DFT results

compound & space group & system & theory & remark & result \\
\hline
H-transfer step H₂O₂(ad) + hfac(ad) → OOH(ad) + hfacH(ad) on the (111) facet of Rh & - & Hhfac: hexafluoroacetylacetone (enol), hfac: hexafluoroacetylacetonate & r2SCAN+rVV10//rev-vdW-DF2 & the same calculation in rev-vdW-DF2 missed its lab check; a lower minimum lies just before the saddle; the slab's lower magnetic state isn't used & barrier height from the separately adsorbed reactants 0.14 eV \\
hydroxylated monoclinic ZrO₂(-111) facet bearing 4.5 bridging OH groups per square nanometer & - & reaction O-H* + Zr(NMe2)4 → O-Zr(NMe2)3* + HNMe2 (Zr(NMe2)4 = tetrakis(dimethylamido)zirconium) at a full inhibitor layer of (dimethylamino)trimethylsilane (bound by SiMe3(NMe2) + H* → SiC3H9* + C2H7N; 3.0 per nm²), less one molecule per cell,, in-plane cell area 1.33 nm², pressure of the gas 10 Pa & transition-state theory on ωB97M-V//r2SCAN+rVV10 & not checked against measurements; a higher saddle may lie on the way; an unconfirmed saddle; with estimated vibrations & common logarithm of the net per-site reaction rate in s⁻¹ at 150 °C, competition from other reactions ignored 3.7; common logarithm of the net per-site reaction rate in s⁻¹ at 250 °C, competition from other reactions ignored 1.9; common logarithm of the net per-site reaction rate in s⁻¹ at 350 °C, competition from other reactions ignored 0.6 \\
aluminium nitride & P6₃mc, No. 186 & wurtzite, (11-20)[0001] shear, all other stress components relaxed & r2SCAN & - & true stress in shear at 1.4% strain 1.74 GPa; true stress in shear at 3.5% strain 4.34 GPa; true stress in shear at 7% strain 8.63 GPa; true stress in shear at 10.5% strain 12.8 GPa; true stress in shear at 14% strain 16.9 GPa; true stress in shear at 17.5% strain 20.7 GPa \\
WC-type tantalum mononitride & - & point defect Sn_{Ta} & RPBE & a doubtful electronic state; not checked against measurements & lowest principal value of the force dipole tensor (positive when it dilates the crystal) 7.6 eV; intermediate principal elastic dipole component (sign convention: positive = expansive) 7.6 eV; maximum eigenvalue of the elastic dipole tensor P_ij (positive = expansive) 17.2 eV \\
Ga₂Y & P6/mmm, No. 191 & cell and coordinates from the r²SCAN meta-GGA & HSE06 + Boltzmann transport with a constant relaxation time & the same calculation in r2SCAN missed its lab check on Hall coefficients for a constant mean free path; the lattice has imaginary phonons at 295 K in one or more functionals & weak-field ordinary Hall coefficient at 295 K with the magnetic field along the a axis 1.66 ×10⁻¹⁰ m³/C; low-field ordinary Hall coefficient R_H at 295 K for B ∥ c 3.23 ×10⁻¹⁰ m³/C; directionally averaged low-field Hall coefficient R_0 at T = 295 K 2.18 ×10⁻¹⁰ m³/C \\
interface-adjacent O vacancy for o-Hf₀.₅Zr₀.₅O₂(100) on a-SiO₂ & - & 5.9 Å into the orthorhombic Hf0.5Zr0.5O2 from interface 1, total charge +1, reaction: H in the O vacancy → the vacancy + H on a nearby anion & HSE06 & one path at one site in one model; not checked against measurements & forward energy barrier 2.81 eV; reverse reaction barrier 0.08 eV; total-energy change from initial to final state 2.73 eV \\
bcc Mo(110) roughened by 0.75 monolayer of its own atoms on random lattice sites & - & 2-sample average, 112 Å² lateral cell & LAK + Boltzmann transport & the same calculation in r2SCAN missed its lab check & 1 − p, with p the Fuchs specularity parameter (0 for specular reflection) 0.669; ⟨Δρ·d⟩ per surface, average over current directions, thick film 7.28 μΩ cm nm; excess resistivity × film thickness per surface, thick-film limit, for current flow along [001] 8.81 μΩ cm nm; excess resistivity × film thickness per surface, thick-film limit, for current flow along [1-10] 5.76 μΩ cm nm \\
pristine C54 TiSi₂(001) & - & surface Ti atom (bonded to H and 8 Si, and to C and Pt of the adsorbate; level with the adsorbate-free surface's top heavy atom) beside reacted Pt(MeCp)Me3 (split into C3H9Pt (on Si and Ti) and C6H7 (on Ti)), 0.64 nm⁻² coverage & r2SCAN+rVV10 & the thin slab distorts; the surface is metastable, as it has a lower form; other products may be lower & Ti-H bond distance 2.00 angstrom; min. Ti-Si bond distance 2.56 angstrom; length of the longest titanium–silicon bond 2.96 angstrom; Ti–C bond length to the adsorbate 2.34 angstrom; Ti–Pt bond length to the adsorbate 2.94 angstrom \\
Ni5Al3 & Cmmm & randomly placed Al atoms on Ni sites, 6.2 per 100 lattice sites, or 10% of the Ni sites & r2SCAN on PBEsol geometries & - & approximate percentage of the projected density of states at E_F on Al atoms 6 %; approximate percentage of the projected density of states at E_F on Ni atoms 94 % \\
ferroelectric t-KNbO₃(001) (P4mm) between (001)-oriented palladium plates with no voltage across them & - & 16 cation planes thick, ending in NbO2 below and KO above, fcc Pd strained to fit the film, abrupt single-domain model, polarized toward the top interface, planes counted from the interface that the polarization points away from & r2SCAN+rVV10 & not checked against measurements & layer-resolved density of states at E_F for cation layer 13 0.0018 per eV per cation; layer-resolved density of states at E_F for cation layer 14 0.00012 per eV per cation; layer-resolved density of states at E_F for cation layer 15 0.028 per eV per cation; layer-resolved density of states at E_F for cation layer 16 0.019 per eV per cation \\
transition state of the gas-phase reaction Hf(CH3O)3Cp + SiF(OH)(OSiH3)2 → Hf(OSiF(OSiH3)2)(CH3O)2Cp + CH3OH & - & singlet path; second reactant: a molecular model of a silanol beside a fluoride; surface modeled: silica & ωB97X-D3(BJ) & - & imaginary frequency magnitude 670 cm^-1; Hirshfeld partial charge summed over the first reactant's atoms 0.13 e \\
CoCp2 adsorbed on bare rutile SnO2(110) & - & associative (non-dissociative) adsorption at 0.78 nm⁻² & r2SCAN+rVV10 & a self-trapped state could be lower; the gap nearly closes, so it's sensitive to the cell and method & adsorption energy contribution from nonlocal vdW correlation -0.56 eV \\
orthorhombic perovskite NGO & - & - & LDA & - & ε_s (at 0 K) 20 \\
gaseous Ir(C2H4) & - & name: (ethylene)iridium & B2GP-PLYP-D3(BJ)//ωB97X-D3(BJ) & not checked against measurements & vertical ionization energy 7.67 eV; adiabatic ionisation energy 7.65 eV; vertical electron affinity 0.40 eV \\
bare Si(100), with buckled dimers (p(2×2)) & - & reaction Si2H6 → SiH2(SiH3)* + H*, 1.18 nm² cell, gas at 10 Pa & transition-state theory on HSE06-D3(BJ)//r2SCAN+rVV10 & r2SCAN+rVV10 missed its lab check on sticking probabilities; a lower path may exist & Arrhenius activation energy for reaction from the adsorbed state (250 °C) 0.16 eV; log10 of the surface reaction rate constant relative to the adsorbed state, k in s⁻¹, T = 250 °C 9.8; log10 of the reverse rate constant in s⁻¹ at 250 °C -3.7; lg(r_f / s⁻¹) per site, reverse reaction excluded, T = 250 °C 4.4 \\
vacuum-separated HfO₂ (110) slab containing 6 cation planes and constructed from the tetragonal structure (space group P42/nmc) & - & reference cell for hkl: 3.6 × 3.6 × 5.2 Å, O → NH substitutions per face: 1 per 26 Å² & HSE06 on r2SCAN+rVV10 geometries & not checked against measurements & bulk energy difference ΔE, parent phase minus monoclinic (P21/c) phase 154.7 meV per cation \\